Calculations on RbCuInF6 [P312] with MS-B86bl yield a formation energy per atom of -2.13 eV per atom.
Calculations on the Cr-Mn-Pd compound CrMn2Pd [Fm-3m, No. 225] with PET-OMat-S (machine-learned potential) yield a formation energy per atom of 0.07 eV per atom.
With r2SCAN meta-GGA, we obtain for the Ba-Ag-Cu-Bi compound BaAgCuBi2 [P4/nmm, No. 129] a formation energy per atom of -0.44 eV per atom.
With DFT-LDA, we obtain for the cesium sodium bismuth selenide CsNa2BiSe4 [I-42m, No. 121] a formation energy per atom of -0.66 eV per atom.